When holmium chromate in I4<sub>1</sub>22, No. 98 is calculated with r²SCAN+U, the ΔE<sub>f</sub> is -2.8 eV atom⁻¹.
When InPd<sub>2</sub>Sc<sub>6</sub> in Immm, No. 71 is calculated with r²SCAN, the mean Sc Bader volume is 15.6 Å3, the mean Pd Bader volume is 30.9 Å3 and the mean In Bader volume is 40.9 Å3.